Ge(100)-(2×1) with one OH and one H coadsorbed on each dimer in a non-alternating arrangement along the row, F atom (bonded to Ge of the surface; F-surface Ge 1.80 Å) of reacted ClF3 (split into ClF (with no bond to the surface) and 2 × F (on Ge)), coverage 0.78 per nm² by r²SCAN+rVV10 (remark: other products may be lower) → height z (z = 0 at the top heavy atom of the adsorbate-free surface) -0.7 Å
bare monoclinic HfO2(-111), F atom (in F4W; bonded to W, and to Hf of the surface; F-W 2.02 Å, F-surface Hf 2.17 Å) of the adsorbed product of the step WF5* → WF4* + F* (earlier: WF6 dissociates at its bond to F), coverage 0.76 per nm² by r²SCAN+rVV10 (remark: the product may have lower forms) → height z (z = 0 at the top heavy atom of the adsorbate-free surface) 1.3 Å